[hybrid DFT (HSE06)] P2TeS8 (C2/m): computed monolayer energy gap = 1.80 eV
[hybrid DFT (HSE06)] hexagonal La2O3 (P-3m1), C on La's site (remark: C_La(-5) may not be converged; C_La can rearrange into a lower defect; the host may rearrange around C_La(-5); shallow levels aren't counted): lowest charge at which the defect is stable = -5 e
[DFT (r2SCAN)] Ba4Hf3O10 (I4/mmm), electron self-trapping (remark: no self-trapped carrier was found): E_trap = 0.00 eV
[r2SCAN+rVV10] IOF3 (P212121), (011) surface, ending in F over F and F, from the bulk band edges: E_vac − E_VBM = 8.40 eV